Within PBEsol on HSE06 geometries, Sr at the Hf position next to S at the O position in m-HfO2 (charge -1, spin 1/2, on the O site with 3 Hf at a mean 2.08 Å, about C1 symmetry, nucleus: Hf with 7 O at 2.06 to 2.25 Å and 1 S at 2.73 Å, 2.73 Å from the atom with the most spin) (remark: this charge is never the stable one; the isotropic part lacks core polarization) is found to have an A_iso(¹⁷⁷Hf) of -9.36 MHz and a dipolar ¹⁷⁷Hf hyperfine coupling constant T (A∥ = a_iso + 2T) of 0.24 MHz.